Simulation summary

crystal & symmetry & system & theory & remark & result \\
\hline
FrK2F3 & P-3m1 & - & DFT (PBEsol) & - & formation energy -2.63 eV/atom \\
Mg2SeCl2 & P-3m1 & - & r²SCAN+D3(BJ) & - & formation energy -1.90 eV/atom \\
Mg2AgInSe4 & Cm & - & PET-MAD-S 1.6 (machine-learned potential) & - & formation energy -0.98 eV/atom \\
YLi5F8 & I-4m2 & - & SevenNet-l3i5 (machine-learned potential) & without LO-TO splitting & highest zone-center phonon 526 cm-1 \\
ZnCd3STe3 & R3m & - & hybrid DFT (HSE06) & - & calculated smallest direct gap 1.145 eV; hole mass (harmonic mean over directions) 0.253 m_e \\
W2MoGeC4 & P3m1 & +0.5% biaxial strain in the (11-20) plane & hybrid DFT (HSE06) & - & volume 12.5 Å³/atom \\
BaBi2O6 & P-31m & - & PET-OMAD-S (machine-learned potential) & without LO-TO splitting & highest zone-center phonon 545 cm-1 \\
Cs2Sn2Cl5I & Amm2 & -1% biaxial strain in the (001) plane & DFT (r2SCAN) & - & volume 37.1 Å³/atom \\
KCuH2 & I-42d & - & DFT (PBEsol) & - & static dielectric constant 10.1 \\
Mg2TaN3 & C2/m & - & hybrid DFT (HSE06) & - & calculated smallest direct gap 2.538 eV; hole mass (harmonic mean over directions) 0.494 m_e \\
MgY2F8 & C2/m & - & hybrid DFT (HSE06) & without LO-TO splitting & highest zone-center phonon 596 cm-1 \\
trirutile ZnTa2O6 & - & -1.5% uniaxial strain along [001] & DFT (PBEsol) & - & energy relative to the unstrained cell 2.239 meV/atom; uniaxial stress, positive in tension -4.202 GPa \\
Ta2TiSi3C6 & P3m1 & +1.2% shear strain between [0001] and [11-20] & hybrid DFT (HSE06) & - & calculated band gap 0.00 eV \\
Au4AgSn3 & Pmm2 & -1% uniaxial strain along [001] & hybrid DFT (HSE06) & - & calculated band gap 0.00 eV \\
In2GaAs2Sb & P3m1 & +0.8% uniaxial strain along [0001] & DFT (r2SCAN) & - & calculated band gap 0.00 eV \\
AgAlSiS4 & I-4 & +1% biaxial strain in the (001) plane, other dimensions held & DFT (PBEsol) & without LO-TO splitting & highest zone-center phonon 513 cm-1 \\